Calculated properties

Q: What does HSE06-D3(BJ)//r2SCAN+rVV10 give for the reaction BuNH2 → C4H10N* + H* (by N-H scission, opening one of the surface's Si-O bonds; BuNH2 = butylamine) on amorphous SiO2 with 4.1 OH per nm² (1.45 nm² cell) (remark: r2SCAN+rVV10 missed its lab check on barriers; one patch of a glass that a learned potential made; the slab has a lower form)?
A: The E_TS − E_IS, with the adsorbed state as initial state (IS) is 1.58 eV and the transition-state energy relative to the separated reactants is 0.23 eV.

Q: What does HSE06-D3(BJ)//r2SCAN+rVV10 with a CCSD(T) cluster correction give for the reaction B2H6(g) → BH3* + BH3(g) (dissociative adsorption) at the two atoms of one dimer (bare Si and bare Si) on Cl/Si(001)-(2×1), Cl-covered everywhere but the reaction site (2.36 nm² simulation cell) (remark: r2SCAN+rVV10 missed its lab check on barriers; the saddle covers only part of the step)?
A: The surface reaction barrier from the adsorbed reactant, E_act is 0.39 eV, the transition-state energy relative to the separated reactants is -0.01 eV and the overall reaction barrier, maximum energy rise from any state to a subsequent state, including product desorption is 0.39 eV.

Task: estimate the rev-vdW-DF2//r2SCAN+rVV10 result for the reaction SnCl4(g) + H* → SnCl3* + HCl(g) (exchange with a surface group; the two bonds swap partners) at a surface Ge atom next to Ge on H/Si(001)-(2×1) (2.36 nm² simulation cell) (remark: not checked against measurements; other bonds change too).
Answer: surface reaction barrier from the adsorbed reactant, E_act 0.89 eV, transition-state energy relative to the separated reactants 0.54 eV, activation energy of the reverse reaction starting from the adsorbed products 1.41 eV and overall reaction barrier, maximum energy rise from any state to a subsequent state, including product desorption 0.89 eV

Task: estimate the r2SCAN+rVV10 result for the reaction N-H* + Mo(NtBu)2(NMe2)2 → N-Mo(NtBu)2(NMe2)* + HNMe2 (Mo(NtBu)2(NMe2)2 = bis(tert-butylimido)bis(dimethylamido)molybdenum) at a full inhibitor layer of acetylacetone (enol) (bound by Hacac + NH2* → C5H7O2* + NH3; 3.4 per nm²), less one molecule per cell, on a-Si3N4 surface bearing 4.3 NH2 groups and 4.3 NH groups per nm² (1.16 nm² periodic slab model) (remark: not checked against measurements; crowded by its periodic images; from a constrained structure, not a true saddle; its edge-sharing tetrahedra may be unusually reactive; one patch of a glass that a learned potential made; the slab has a lower form).
Answer: E_TS − E_IS, with the adsorbed state as initial state (IS) 3.25 eV